Simulation summary

tantala (space group Cmmm), +1% biaxial strain parallel to (100) / DFT (PBEsol) / lattice parameter along the a axis 3.822 angstrom / unit-cell parameter b 13.14 angstrom / c-axis lattice parameter 3.907 angstrom / crystallographic density Dx 7.477 g/cm3 / avg. NN distance rNN 1.944 angstrom / shortest Ta nearest-neighbour distance 1.911 angstrom [lab value: unstrained Ta2O5 (phase not stated): density = 8.2 g/cm³ (printed as specific gravity)]
Ag3Sn (space group Pm-3m) / DFT (PBE) / frequency of the lowest Γ-point optical mode (negative values denote imaginary frequencies) 79.15 cm^-1
GeSi3 (space group P-6m2), +0.75% biaxial strain parallel to (11-20) / DFT (PBEsol) / frequency of the lowest Γ-point optical mode (negative values denote imaginary frequencies) 65.60 cm^-1
Co6PdNi (space group Pm), -1.5% biaxial strain in the (001) plane / DFT (PBEsol) / net magnetization 1.35 Bohr magnetons per atom
Fe5Si3 (space group P63/mcm), -3.6% biaxial strain in the (0001) plane, other dimensions held / DFT-LDA / average DOS within approximately ±0.4 eV of the Fermi level 0.841 states/eV per atom / spin polarization around the Fermi energy -30.25 % / max. atomic spin moment ms 1.606 Bohr magnetons [lab value: unstrained Fe5Si3 (D8_8 (Mn5Si3 type), P63/mcm): ordered moment = 1.55 μB (for Fe, 0 K, 6g site)]
SnSiGe2 (space group P3m1), +2% biaxial strain in the (0001) plane / PET-OMAD-S (machine-learned potential) / energy difference ΔE with respect to the unstrained lattice 7.652 meV per atom / ⟨σ∥⟩ (tension positive) 2.382 GPa
Au2ScGaS4 (space group P-3m1) / SevenNet-0 (machine-learned potential) / average volume per atom 22.5 Å3/atom
magnesium thioaluminate (space group Fd-3m) / PET-MAD-S 1.6 (machine-learned potential) / enthalpy of formation -1.41 eV atom⁻¹
titanium monosilicide (space group Cmmm), relaxed from Cmmm / DFT (PBE) / average volume per atom 14.6 Å3/atom
MoVS3Te (space group P3m1) / HSEsol / max. atomic spin moment ms 1.116 Bohr magnetons
NiCuAl (space group P3m1) / PET-OMat-S (machine-learned potential) / B0 134 GPa
LaRh2InBi (space group I4mm) / DFT (PBEsol) / enthalpy of formation -0.44 eV atom⁻¹
LiZnAuSn (space group F-43m) / r²SCAN+rVV10 (remark: doubtful: it includes the strain energy of another functional's geometry) / enthalpy of formation -0.24 eV atom⁻¹
Ti2MoCN2 (space group P-3m1), uniaxial strain ∥ [1-100]: +0.8% / MACE-MPA-0 (machine-learned potential) / energy difference ΔE with respect to the unstrained lattice -0.355 meV per atom / uniaxial stress σ (positive in tension) 0.935 GPa
ZrSi2 (space group Fddd) / DFT (PBE) / enthalpy of formation -0.57 eV atom⁻¹ [lab value: ZrSi2 (orthorhombic, Cmcm): formation enthalpy = -159.5 kJ/mol]
Rb2NiV2O7 (space group P2_12_12) / r2SCAN meta-GGA / net magnetization 0.17 Bohr magnetons per atom